First-principles data

one Cu atom on free-standing monolayer 1H-WSe2 with one W vacancy by r²SCAN+rVV10 (remark: this method missed its lab check) → ΔE_TS for passing through the sheet (ref. bulk Cu) -0.86 eV